{"compound": "YTc2", "space_group": "P63/mmc", "method": "r²SCAN", "elastic constant (C11) [GPa]": 189, "elastic constant (C12) [GPa]": 188, "elastic constant (C13) [GPa]": 145, "elastic constant (C33) [GPa]": 235, "elastic constant (C44) [GPa]": 5.0}
{"compound": "Fe₄Te₃Se", "space_group": "P1", "method": "r²SCAN+rVV10", "elastic constant (C45) [GPa]": 0.1, "elastic constant (C46) [GPa]": 0.3, "elastic constant (C56) [GPa]": 0.1}
{"compound": "Ba(OH)I", "space_group": "Pnma", "method": "r²SCAN+rVV10", "elastic constant (C44) [GPa]": 11.9, "elastic constant (C55) [GPa]": 11.8, "elastic constant (C66) [GPa]": 11.0}
{"compound": "AuAlTe2", "space_group": "Cc", "method": "r²SCAN+rVV10", "elastic constant (C11) [GPa]": 83.5, "elastic constant (C12) [GPa]": 14.3, "elastic constant (C13) [GPa]": 15.9, "elastic constant (C22) [GPa]": 17.2, "elastic constant (C23) [GPa]": 11.4, "elastic constant (C33) [GPa]": 30.4}
{"compound": "Cu₃Ag", "space_group": "P2₁/m", "method": "r²SCAN", "elastic constant (C46) [GPa]": 3.8}
{"compound": "Y3Ga9Al2", "space_group": "Immm", "method": "r²SCAN", "elastic constant (C44) [GPa]": 44.6, "elastic constant (C55) [GPa]": 51.3, "elastic constant (C66) [GPa]": 49.6}
{"compound": "Ir2Al8Si", "space_group": "C2/m", "method": "r²SCAN", "elastic constant (C46) [GPa]": -1.1}
{"compound": "La2Co2Si", "space_group": "C2/c", "method": "r²SCAN", "elastic constant (C44) [GPa]": 24.5, "elastic constant (C55) [GPa]": 34.4, "elastic constant (C66) [GPa]": 31.6, "elastic constant (C15) [GPa]": 2.9, "elastic constant (C25) [GPa]": 22.4, "elastic constant (C35) [GPa]": -6.3}